formula, system, method, remark, result
"dissociative electron ionisation of an isolated SiHBrI₂ molecule giving neutral SiHI₂, Br⁺ and 2 outgoing electrons", -, B2GP-PLYP-D3(BJ)//ωB97X-D3(BJ), not checked against measurements, thermochemical threshold energy at 0 K 15.37 eV
zinc-blende Si₀.₅Ge₀.₅, "vacancy-P pair (VSi–PSi), an ordered alloy, charge 0, spin 1/2, about C1 symmetry, nucleus: Ge with 1 P at 2.44 Å and 2 Si at 2.48 to 2.49 Å, 3.48 Å from the atom with the most spin", r²SCAN on HSE06 geometries, the ground state is unsure, net spin on the atom (in its Voronoi cell) 0.031 electrons
"SiH3(NiPr2) adsorbed on Mo(110), with half a layer of O in threefold hollows (2×1)", "coverage 0.89 per nm², reacted: split into SiC6H16N (on O) and H (on Mo), 1 Si-H bond opened", vdW-DF2, not checked against measurements; other products may be lower, reactive adsorption energy from the gas (negative if exothermic) -1.53 eV
low-density amorphous InGaZnO₄ (5.24 g/cm³), "In atom (with a share of the trapped electrons; neighbours O at 2.03, 2.14, 2.29 and 2.37 Å; nearest metal In at 2.76 Å; 2.09 Å from the defect) at an O vacancy (charge 0; the missing O was bonded to 2 In and 2 Zn; nearest metals In at 2.1 Å, In at 2.1 Å, Zn at 2.5 Å, Zn at 2.6 Å and Ga at 3.7 Å)", r²SCAN ΔSCF, not checked against measurements; a learned potential made the glass; includes a lasting rearrangement of the glass, core-level In 3d binding-energy shift (relative to its element's mean in the defect-free film) 0.26 eV